{"formula": "H dopant at the coincidence-site-lattice interface between Mo(110) and two stacked graphene sheets", "case": "one solute atom per 1.12 nm², matched at 16:22 surface cells, rotated by 6.2°, graphene strained by -0.1% and -2.6%", "xc": "RPBE+D4", "remark": "not checked against measurements; an idealized interface, with no sites tried inside the graphene; its dispersion energy is unsure; its electronic state is unsure", "segregation energy from an interstitial site in bulk Mo (negative if bound) (most stable site) [eV]": -0.81}